crystal & symmetry & system & method & remark & surface energy per unit area [J/m^2] \\
\hline
Ga$_{2}$NV$_{3}$ (211) surface & P4$_{1}$32, #213 & - & DFT-r2SCAN & - & 1.99 \\
AlK$_{2}$NaO$_{3}$ (20$\bar{1}$) surface & C2/m, #12 & - & DFT-r2SCAN & perhaps lowered by a distortion & 0.62 \\
MoRu$_{7}$ (0001) surface & P$\bar{6}$m2, #187 & - & DFT-r2SCAN & - & 2.73 \\
LiMgO$_{4}$Sb (001) surface & P4$_{1}$22, #91 & - & r2SCAN+rVV10 & - & 1.26 \\
Sn$_{3}$Sr$_{2}$Zn (10$\bar{1}$3) surface & P6$_{3}$/mmc, #194 & - & DFT-r2SCAN & - & 0.69 \\
Co$_{4}$MgTb (110) surface & F$\bar{4}$3m, #216 & - & DFT-r2SCAN & - & 1.70 \\
Mg$_{4}$Se$_{3}$Te (100) surface & Pmn2$_{1}$, #31 & - & r2SCAN+rVV10 & - & 0.55 \\
Pb8Te & I4/mmm & (110) surface & DFT-r2SCAN & perhaps lowered by a distortion & 0.26 \\
Pt$_{2}$Si$_{2}$Sm (100) surface & P4/nmm, #129 & - & DFT-r2SCAN & - & 1.38 \\
PrFeCo4 & P-6m2 & (11-20) surface & DFT-r2SCAN & - & 1.83 \\
rock-salt calcium telluride (100) surface & - & - & DFT-r2SCAN & - & 0.35 \\
ErCoIn5 & P4/mmm & (001) surface, no spin & DFT-r2SCAN & - & 0.92 \\